DFT results

crystal & case & method & distance from the O atom to its nearest neighbour, Se (charge +1) [Å] \\
\hline
ZnSe & interstitial O atom & hybrid DFT (HSE06) & 1.74 \\